First-principles data

| Formula | System | Method | Remark | Result |
|---|---|---|---|---|
| In-Zn-O in the amorphous phase (In:Zn at. ratio 1:3) | Zn atom (bonded to 4 O at 1.91 to 2.01 Å), sample 6, generated by quenching, no defect introduced | HSE06 on r²SCAN geometries | such values missed their lab check; a learned potential made the glass | nuclear quadrupole coupling constant C_Q of ⁶⁷Zn -19.9 MHz |
| Ga-Zn-O in the amorphous phase (Ga:Zn at. ratio 2:1) | Zn atom (bonded to 4 O; 3.21 Å from the defect) at interstitial H (charge -1; as H on metal; nearest metals Ga at 1.6 Å, Zn at 1.8 Å, Ga at 2.9 Å, Ga at 3.2 Å and Zn at 3.2 Å) | LAK on r²SCAN geometries | such values missed their lab check; a learned potential made the glass; usually not the lowest form at this charge | nuclear quadrupole coupling constant C_Q of ⁶⁷Zn -16.9 MHz |
| amorphous indium gallium zinc oxide with an atomic ratio of In:Ga:Zn = 1:2:1 | Zn atom (bonded to 4 O; 3.27 Å from the defect) at an O vacancy (charge 0; the missing O was bonded to 1 In and 2 Ga; nearest metals Ga at 1.5 Å, Ga at 1.6 Å, In at 2.3 Å, Zn at 2.9 Å and Zn at 2.9 Å) | LAK on r²SCAN geometries | such values missed their lab check; a learned potential made the glass | nuclear quadrupole coupling constant C_Q of ⁶⁷Zn 24.6 MHz |
| Ga-Zn-O in the amorphous phase (Ga:Zn at. ratio 1:5) | Zn atom (bonded to 4 O; 2.86 Å from the defect) at an O vacancy holding two H (charge 0; as two H on metals; the missing O was bonded to 1 Ga and 3 Zn; nearest metals Ga at 1.6 Å, Zn at 2.1 Å, Zn at 2.2 Å, Zn at 3.0 Å and Zn at 3.5 Å) | r2SCAN | such values missed their lab check; a learned potential made the glass; includes a lasting rearrangement of the glass | nuclear quadrupole coupling constant C_Q of ⁶⁷Zn 17.7 MHz; electric-field-gradient (EFG) asymmetry η 0.78 |
| Ga-Zn-O in the amorphous phase (Ga:Zn at. ratio 1:2) | Zn atom (bonded to 4 O at 1.95 to 2.12 Å), sample 4, generated by quenching, no defect introduced | HSE06 on r²SCAN geometries | such values missed their lab check; a learned potential made the glass | nuclear quadrupole coupling constant C_Q of ⁶⁷Zn 30.9 MHz |
| amorphous indium gallium zinc oxide with an atomic ratio of In:Ga:Zn = 1:3:6 | Zn atom (bonded to 4 O; 3.93 Å from the defect) at interstitial H (charge -1; as a hydroxyl; nearest metals Zn at 2.6 Å, Zn at 2.7 Å, Zn at 2.9 Å, Ga at 3.0 Å and In at 3.2 Å) | r2SCAN | such values missed their lab check; a learned potential made the glass; it may ionize in a larger cell; metals trap two of the electrons, and in HSE06 such forms are almost never as stable as charge +1 | nuclear quadrupole coupling constant C_Q of ⁶⁷Zn 29.3 MHz; electric-field-gradient (EFG) asymmetry η 0.19 |
| Ga-Zn-O in the amorphous phase (Ga:Zn at. ratio 1:1) | Zn atom (bonded to 4 O; 2.91 Å from the defect) at interstitial H (charge -1; as H on metal; nearest metals Ga at 1.6 Å, Zn at 2.2 Å, Ga at 2.5 Å, Zn at 2.9 Å and Zn at 3.0 Å) | LAK on r²SCAN geometries | such values missed their lab check; a learned potential made the glass; usually not the lowest form at this charge | nuclear quadrupole coupling constant C_Q of ⁶⁷Zn 24.5 MHz |
| amorphous indium gallium zinc oxide with an atomic ratio of In:Ga:Zn = 3:2:1 | Zn atom (bonded to 4 O; 2.67 Å from the defect) at interstitial H (charge +1; as a hydroxyl; nearest metals In at 2.3 Å, In at 2.5 Å, In at 2.6 Å, Zn at 2.7 Å and In at 2.8 Å) | r2SCAN | such values missed their lab check; a learned potential made the glass | nuclear quadrupole coupling constant C_Q of ⁶⁷Zn -19.4 MHz; electric-field-gradient (EFG) asymmetry η 0.81 |
| In-Zn-O in the amorphous phase (In:Zn at. ratio 1:5) | Zn atom (with a share of the trapped electrons; neighbours O at 1.93 and 1.96 Å; nearest metal Zn at 2.51 Å; 1.59 Å from the defect) at an O vacancy with one H 2.7 Å away (charge -1; as H on metal; the missing O was bonded to 4 Zn; the metals nearest to the vacant site are Zn at 1.6 Å, Zn at 1.7 Å, Zn at 1.7 Å, Zn at 2.8 Å and Zn at 3.1 Å) | r2SCAN | such values missed their lab check; a learned potential made the glass; metals trap two of the electrons, and in HSE06 such forms are almost never as stable as charge +1 | nuclear quadrupole coupling constant C_Q of ⁶⁷Zn 44.4 MHz; electric-field-gradient (EFG) asymmetry η 0.14 |
| amorphous indium gallium zinc oxide with an atomic ratio of In:Ga:Zn = 3:1:1 | Zn atom (bonded to 4 O; 4.00 Å from the defect) at an O vacancy holding two H (charge +2; as one H on metal and a hydroxyl; the missing O was bonded to 4 In; nearest metals In at 2.1 Å, In at 2.5 Å, In at 2.6 Å, In at 3.1 Å and In at 3.7 Å) | r2SCAN | such values missed their lab check; a learned potential made the glass | nuclear quadrupole coupling constant C_Q of ⁶⁷Zn 19.9 MHz; electric-field-gradient (EFG) asymmetry η 0.42 |
| amorphous In-Zn oxide (In:Zn = 1:1) | Zn atom (bonded to 4 O; 2.51 Å from the defect) at an O vacancy with one H 4.2 Å away (charge +1; as H on metal; the missing O was bonded to 3 In and 1 Zn; the metals nearest to the vacant site are In at 2.0 Å, In at 2.3 Å, In at 2.5 Å, Zn at 2.6 Å and Zn at 2.6 Å) | HSE06 on r²SCAN geometries | such values missed their lab check; a learned potential made the glass | nuclear quadrupole coupling constant C_Q of ⁶⁷Zn 40.4 MHz |
| amorphous indium gallium zinc oxide with an atomic ratio of In:Ga:Zn = 2:1:3 | Zn atom (bonded to 4 O; 3.82 Å from the defect) at interstitial H (charge -1; as H on metal; nearest metals Zn at 1.7 Å, Zn at 1.7 Å, Zn at 2.6 Å, Zn at 2.7 Å and Zn at 3.0 Å) | r2SCAN | such values missed their lab check; a learned potential made the glass; usually not the lowest form at this charge; includes a lasting rearrangement of the glass | nuclear quadrupole coupling constant C_Q of ⁶⁷Zn -16.5 MHz; electric-field-gradient (EFG) asymmetry η 0.39 |
| amorphous In-Ga-Zn oxide (In:Ga:Zn = 1:4:1) | Zn atom (bonded to 4 O; 3.61 Å from the defect) at an O vacancy holding two H (charge 0; as two H on metals; the missing O was bonded to 2 Ga and 1 Zn; nearest metals Ga at 1.8 Å, Ga at 2.4 Å, Zn at 2.6 Å, Ga at 3.0 Å and Ga at 3.6 Å) | LAK on r²SCAN geometries | such values missed their lab check; a learned potential made the glass; includes a lasting rearrangement of the glass | nuclear quadrupole coupling constant C_Q of ⁶⁷Zn -21.7 MHz |
| amorphous In-Ga-Zn oxide (In:Ga:Zn = 1:1:4) | Zn atom (bonded to 4 O at 1.96 to 2.10 Å), defect-free, quenched sample 5 | HSE06 on r²SCAN geometries | such values missed their lab check; a learned potential made the glass | nuclear quadrupole coupling constant C_Q of ⁶⁷Zn 23.5 MHz |
| In-Zn-O in the amorphous phase (In:Zn at. ratio 1:2) | Zn atom (bonded to 4 O; 2.92 Å from the defect) at an O vacancy (charge +2; the missing O was bonded to 1 In and 3 Zn; nearest metals Zn at 2.1 Å, Zn at 2.3 Å, In at 2.6 Å, Zn at 2.9 Å and Zn at 2.9 Å) | LAK on r²SCAN geometries | such values missed their lab check; a learned potential made the glass | nuclear quadrupole coupling constant C_Q of ⁶⁷Zn 23.8 MHz |
| amorphous In-Zn oxide (In:Zn = 5:1) | Zn atom (bonded to 4 O; 3.32 Å from the defect) at an O vacancy holding one H (charge +1; as H on metal; the missing O was bonded to 3 In and 1 Zn; nearest metals In at 2.1 Å, In at 2.2 Å, In at 2.6 Å, Zn at 3.3 Å and In at 3.4 Å) | HSE06 on r²SCAN geometries | such values missed their lab check; a learned potential made the glass | nuclear quadrupole coupling constant C_Q of ⁶⁷Zn 36.7 MHz |